Computed values

[HSE06 hybrid DFT] NaHf2N3 (Cmcm): computed Eg^dir = 1.62 eV, computed band-gap energy (incl. SOC) = 1.60 eV, computed direct gap Eg,dir with spin-orbit coupling included = 1.60 eV